[rev-vdW-DF2] interstitial fluorine just below the rhodium (100) surface, 1.7 F atoms/nm², most stable site 2.15 to 4.3 Å deep: z(F) − z(top atoms of clean surface) = -2.65 Å, F–Rh nearest-neighbour distance = 2.01 Å, net Bader charge of F = -0.62 e